| Crystal | Symmetry | System | Theory | Result |
|---|---|---|---|---|
| Ge2Mg2Rh3 | R-3m | (10-11) surface, 7.2 Å thick | r2SCAN | mean distance to the closest neighbouring atom 2.468 Å; slab thickness between the outermost nuclei 6.089 Å; shortest interatomic distance d_min 2.377 Å |
| Zn6S3Se2Te | Cm | neutral Te-on-Se antisite (site 1 of 2), 36-atom cell, from the pure elements | r²SCAN+D3(BJ)-ATM | formation enthalpy 0.86 eV |